Calculated properties

At the r²SCAN+U+rVV10 level, FrKMnBr4 in P21/m, no. 11 shows a shortest Mn–Br bond length of 2.47 Å, a shortest K–Br bond length of 3.26 Å and a shortest Fr–Br bond length of 3.57 Å.
At the DFT-r2SCAN level, Zr2PdGa in P4/mmm, no. 123 shows a shortest Zr–Ga bond length of 2.93 Å and a shortest Zr–Pd bond length of 2.93 Å.
According to DFT-r2SCAN, Ba2Cu2Cm2Ti2O11 in P4/mmm, no. 123 has a shortest Ti–O bond length of 1.84 Å, a shortest Cu–O bond length of 1.96 Å, a Cm–O nearest-neighbor distance of 2.47 Å and a shortest Ba–O bond length of 2.78 Å.
According to DFT-r2SCAN, BaGaSi in P63/mmc, no. 194 has a shortest Ga–Si bond length of 2.44 Å, a shortest Ba–Ga bond length of 3.55 Å and a shortest Ba–Si bond length of 3.55 Å.
According to r²SCAN+rVV10, Rb4CeU3Te8 in R-3m, no. 166 has a shortest U–Te bond length of 3.19 Å, a shortest Ce–Te bond length of 3.21 Å and a shortest Rb–Te bond length of 3.62 Å.
According to r²SCAN+rVV10, Y2GaSiI2 in P3m1, no. 156 has a shortest Ga–Si bond length of 2.40 Å, a shortest Y–Ga bond length of 2.95 Å, a shortest Y–Si bond length of 2.96 Å and a shortest Y–I bond length of 3.11 Å.
According to DFT-r2SCAN, LaBiO2Se in P21/m, no. 11 has a shortest Bi–O bond length of 2.28 Å, a shortest La–O bond length of 2.40 Å and a shortest La–Se bond length of 3.10 Å.
At the DFT-r2SCAN level, Co3Ni4Pd in C2/m, no. 12 shows a dNN(Co–Co) of 2.42 Å, a shortest Co–Ni bond length of 2.42 Å and a shortest Ni–Pd bond length of 2.54 Å.
At the r²SCAN+U level, CrV2O6 in Pc, no. 7 shows a shortest V–O bond length of 1.73 Å and a shortest Cr–O bond length of 1.92 Å.
According to DFT-r2SCAN, Ca2Pt4GaAl3 in P-4m2 has a shortest Pt–Al bond length of 2.45 Å, a shortest Pt–Ga bond length of 2.54 Å and a shortest Ca–Pt bond length of 3.27 Å.
According to DFT-r2SCAN, CsRbIn2Pb2 in P4mm, no. 99 has a shortest In–Pb bond length of 3.12 Å, a shortest Rb–Pb bond length of 3.74 Å and a shortest Cs–Pb bond length of 3.81 Å.
According to DFT-r2SCAN, ZrInSn in Cmcm has a dNN(In–In) of 2.96 Å and a shortest Zr–Sn bond length of 2.98 Å.
According to r²SCAN+rVV10, C12H20BPSi in P21, no. 4 has a shortest C–H bond length of 1.08 Å, a shortest B–H bond length of 1.21 Å, a dNN(C–C) of 1.39 Å, a shortest C–P bond length of 1.83 Å and a shortest Si–C bond length of 1.86 Å.
According to DFT-r2SCAN, Mo5Ge3 in I4/mcm has a dNN(Ge–Ge) of 2.48 Å, a dNN(Mo–Mo) of 2.48 Å and a shortest Mo–Ge bond length of 2.58 Å.
At the r²SCAN+rVV10 level, C8H7N3 in P21/c shows a shortest H–N bond length of 1.02 Å, a shortest C–H bond length of 1.08 Å, a shortest C–N bond length of 1.29 Å and a dNN(C–C) of 1.38 Å.
According to DFT-r2SCAN, CoAuS2 in P2/c, no. 13 has a shortest Co–S bond length of 2.22 Å and a shortest Au–S bond length of 2.35 Å.